{"formula": "dicobalt carbide(100) slab", "sg": "Pnnm, No. 58", "case": "6.5 Å film", "xc": "GGA-PBEsol", "E_vac − EF [eV]": 4.73}
{"formula": "diamond (carbon)", "case": "(111) surface, 8.2 Å film, hydrogen-capped", "xc": "GGA-PBEsol", "CBM depth below vacuum [eV]": 0.85}